Computed values

compound; symmetry; theory; net magnetic moment [μB/atom]
monoclinic PaAc₂Rb₂S₆; C2/m; r2SCAN+rVV10; 0.09
rhombohedral URbSeS; R3m; r2SCAN+rVV10; 0.75